DFT results

HgMgBi in P4/nmm | DFT (PBEsol) (remark: doubtful) | average DOS within approximately ±0.2 eV of the Fermi level: 0.433 states/eV per atom
InAl₂PAs₂ in P3m1, uniaxial [11̄00] strain of -1.5% | HSE06@PBE | calculated minimum direct band gap: 1.630 eV